HSE06 ΔSCF on r²SCAN+rVV10 geometries predicts that a Si atom (in ClHSi; bonded to H and Cl, and to 2 O of the surface) of the adsorbed product of the step O-H* + O-SiHCl2* → (O)2SiHCl* + HCl (earlier: SiHCl3 binds at O-H and loses Cl as HCl) on amorphous SiO₂ bearing 4.1 OH groups per square nanometer (at a coverage of 0.69/nm²) (remark: its lab check passed, but had no case like this; one small patch, and a learned potential made the glass; the surface is metastable, as it has a lower form; the product may have lower forms) has a Si 2p3/2 BE (vs. E_vac of the adsorbate-free surface, one-point calibration to experiment) of 108.79 eV and a XPS chemical shift of Si 2p3/2 from the substrate component of -0.12 eV.

PBEsol ΔSCF on r²SCAN+rVV10 geometries predicts that a surface Si atom (bonded to 3 Si, and to I of the adsorbate; 1.9 Å below the adsorbate-free surface's top heavy atom) beside reacted SiH2I2 (split into ClH2ISi (with Cl from the slab, with no bond to the surface) and I (on Si)) on Si(100)-(2×1):Cl with Cl–Si–Si–Cl dimers (at a coverage of 0.85/nm²) (remark: its lab check passed, but had no case like this; other products may be lower) has a Si 2p3/2 BE (vs. E_vac of the adsorbate-free surface, one-point calibration to experiment) of 105.55 eV and a XPS chemical shift of Si 2p3/2 from the substrate component of 0.54 eV.

RPBE ΔSCF on r²SCAN+rVV10 geometries predicts that a surface Si atom (bonded to 3 Co and 3 Si, and to Cl of the adsorbate; level with the adsorbate-free surface's top heavy atom; one of 2 alike) beside reacted BCl3 (split into BCl2 (on Co and Si) and Cl (on Co and Si)) on CoSi₂(111) (bare, Si-Co-Si termination) (at a coverage of 0.91/nm²) (remark: its lab check passed, but had no case like this; other products may be lower) has a Si 2p3/2 core-electron binding energy (CEBE) from EF on a scale anchored to one measured line of 99.39 eV and a XPS chemical shift of Si 2p3/2 from the substrate component of -0.10 eV.

PBEsol ΔSCF on r²SCAN+rVV10 geometries gives a Si atom (bonded to 3 H, and to 2 Ni of the surface; one of 2 alike) of intact adsorbed Si2H6 on bare (010) surface of NiSi (space group Pnma, b < a and b < c) (at a coverage of 0.89/nm²) (remark: its lab check passed, but had no case like this; the thin slab distorts; the surface is metastable, as it has a lower form; at best metastable, as a reacted form is lower) a Si 2p3/2 core-electron binding energy (CEBE) from EF on a scale anchored to one measured line of 99.93 eV and a XPS chemical shift of Si 2p3/2 from the substrate component of 0.17 eV.

r²SCAN ΔSCF on r²SCAN+rVV10 geometries gives a surface Si atom (bonded to 4 N; 3.2 Å below the surface's top heavy atom; one of 9 alike) of β-Si3N4(0001) with 6.0 Cl and 6.0 NH per nm² (remark: its lab check passed, but had no case like this) a Si 2p3/2 XPS binding energy on the vacuum scale with single-line experimental calibration of 106.93 eV.

HSE06 ΔSCF on r²SCAN+rVV10 geometries gives a Si atom (bonded to C and 3 Cl, and to O of the surface) of intact adsorbed Si(nPr)Cl3 on hydroxylated monoclinic HfO2(-111), with 2.3 terminal OH and 2.3 bridging OH per nm² (coverage 0.76 per nm²) (remark: its lab check passed, but had no case like this; at best metastable, as a reacted form is lower) a Si 2p3/2 BE (vs. E_vac of the adsorbate-free surface, one-point calibration to experiment) of 108.12 eV.

RPBE ΔSCF on r²SCAN+rVV10 geometries gives a Si atom (bonded to 2 H and 2 I) of intact adsorbed SiH2I2 on clean RuAl(110) (at a coverage of 1.00/nm²) (remark: its lab check passed, but had no case like this; at best metastable, as a reacted form is lower) a Si 2p3/2 core-electron binding energy (CEBE) from EF on a scale anchored to one measured line of 101.04 eV.

PBEsol ΔSCF on r²SCAN+rVV10 geometries gives a Si atom (in C3H9Si; bonded to 3 C, and to O of the surface) of the adsorbed product of the step O-H* + SiMe3(NMe2) → O-SiMe3* + HNMe2 on TiN(111), with a full layer of O in the places of the next N, and H on one O in three (coverage 1.08 per nm²) (remark: its lab check passed, but had no case like this; an idealized termination; the product may have lower forms; the hole is probably overscreened in this small cell) a Si 2p3/2 core-electron binding energy (CEBE) from EF on a scale anchored to one measured line of 101.11 eV.